First-principles data

formula & theory & remark & electron barrier height [eV] & hole barrier height [eV] \\
\hline
Fm-3m Ag(111) on C2/c BiO2(100) & r²SCAN+rVV10 with HSE06 band edges & this method failed a lab check: a barrier's change between two metals on one substrate & 0.0738 & 2.24 \\
Fm$\bar{3}$m Rh (100)/Fm$\bar{3}$m KH (100) Schottky contact & r²SCAN+rVV10 with HSE06 band edges & this method failed a lab check: a barrier's change between two metals on one substrate & 0.331 & 4.18 \\